Computed values

baddeleyite-type HfO2, barium atom occupying a hafnium lattice site, charge -1, spin 1/2, about C1 symmetry, nucleus: Hf with 7 O at 2.04 to 2.21 Å, 2.16 Å from the atom with the most spin / HSE (remark: this charge is never the stable one; the isotropic part lacks core polarization) / ¹⁷⁷Hf principal hyperfine coupling constant (smallest in magnitude) -8.83 MHz / ¹⁷⁷Hf A-tensor eigenvalue of intermediate magnitude -9.17 MHz / largest-magnitude principal value of the ¹⁷⁷Hf hyperfine tensor -10.5 MHz